Computed values

Task: estimate the HISS result for a gallium dangling bond back-bonded to three nitrogen atoms near the interface of Si₃N₄ with the (1-100) surface of GaN (at a depth of 0.6 Å in the GaN from interface 1) (remark: one site in one model; one charge is only metastable; the same calculation in HSE06 failed its lab check on Si and SiC).
Answer: thermodynamic charge-state transition energy (0/-1) from the valence band top of GaN 4.19 eV

Task: estimate the hybrid DFT (HSE06) result for a Ga vacancy with added 3 H near the interface of SiO2 on the polar faces of GaN (SiO₂/GaN interface 1, gallium-polar (0001) orientation of the GaN, 3.3 Å into the GaN) (remark: one site in one model; this method missed its lab check).
Answer: thermodynamic charge-state transition energy (+1/0) from the valence band top of GaN 0.34 eV

Q: What does DFT (r2SCAN) give for N-vacancy defect near the interface between HfO₂ and GaN(0001) (depth 1.5 Å in GaN, interface 1 = Ga-polar (0001) GaN meeting HfO₂, 4 Ga nearest neighbours) (remark: one site in one model; a metastable level in HSE06; the same calculation in HSE06 missed its lab check)?
A: The thermodynamic charge-state transition energy (0/-1) from the valence band top of GaN is 2.07 eV.

Q: What does TASK give for an N dangling bond (backed by three Ga) with added F near the interface of Al2SiO5 on GaN(0001) (1.2 Å into the GaN from interface 2, the N face, (000-1), of GaN against Al2SiO5) (remark: one site in one model; one charge is only metastable; a lower structure may be missing; the carrier is trapped on other atoms nearby; the same calculation in HSE06 missed its lab check)?
A: The thermodynamic charge-state transition energy (+2/+1) from the valence band top of GaN is -0.96 eV.